crystal  symmetry  theory  remark  ΔH_f [eV per atom]
triclinic TaVS₅  P1̄  DFT-LDA  doubtful: it includes the strain energy of another functional's geometry  -0.86